{"compound": "amorphous phase of ZnSnO3", "system": "reaction Sn-O + HF → Sn-F + H-O of one molecule with one Sn-O bond, for cleavage of one 2.03 Å bond chosen for its low final-state energy, with attack on Sn bound to 5 O and the leaving O bridging 3 Sn at 114° and 144° to the cleaved bond", "method": "PBE0-D3(BJ) on r²SCAN+rVV10 geometries", "remark": "a learned potential made the glass; the molecule splits at another bond first; the attacked bond doesn't fully break", "computed product-state energy gap of the cell at the Gamma point [eV]": 3.30}